DFT results

zirconium sulfide ZrS2, two-dimensional structure, bilayer, parallel stacking, S over Zr by PBE+D3(BJ) -> lattice constant a 3.644 angstrom, avg. NN distance rNN 2.560 angstrom, vertical height h between the lowest and highest atoms 8.813 angstrom, center-to-center interlayer distance 5.894 angstrom
Al2SeS, two-dimensional structure, 180°-twisted bilayer, Se-on-S stacking by PBE+D3(BJ) (remark: doubtful) -> electron affinity (EA) 4.16 eV
cadmium scandium selenide CdSc2Se4, two-dimensional structure, bilayer, parallel stacking, Se over Sc by PBE -> electron affinity (EA) 4.12 eV
Cd4AsPCl2 (space group Pm), superlattice period 2 + 2 by PBE -> E_f -0.42 eV atom⁻¹
AgNbO3 (space group R-3c) by LAK -> directionally averaged hole effective mass (harmonic mean) 1.750 m0
tantalum niobium nitride TaNb5N6 (space group P-62m) by LDA (remark: doubtful: it includes the strain energy of another functional's geometry) -> E_f -1.54 eV atom⁻¹
Sn2Ge2SeSTe2 (space group P4mm), superlattice period 2 + 2 by PET-OMat-S (machine-learned potential) -> atomic volume 28.3 Å³/atom
Cd2Sn2SSe2Te (space group Pmm2), 2 + 2 superlattice by MACE-MPA-0 (machine-learned potential) -> atomic volume 26.3 Å³/atom
VSSe, two-dimensional structure, bilayer, parallel stacking, Se over S by PBE+D3(BJ) -> net magnetic moment μ 0.17 μB/atom
Cd2PCl, two-dimensional structure, double layer, interlayer rotation 180°, Cd–Cd eclipsed across the interface by HSE06 (remark: doubtful) -> IP 4.81 eV
titanium selenide TiSe2, two-dimensional structure by optB88-vdW (remark: doubtful) -> vacuum work function 5.62 eV
intermetallic LaAg2 (space group P6/mmm) by PET-OMat-S (machine-learned potential) -> B0 50 GPa